GGA-PBEsol gives BeCdZn3Se5 (space group Imm2, no. 44) a V/N of 22 Å^3/atom.
r²SCAN predicts that KNa2POS3 (space group Cm) (at 1 GPa) has a cell parameter a of 7.640 angstrom, a b-axis length of 9.520 angstrom, a lattice parameter c of 5.691 angstrom, a D_calc of 2.241 g/cm^3, an avg. NN distance rNN of 2.095 angstrom and a min. P–1NN distance of 1.531 angstrom.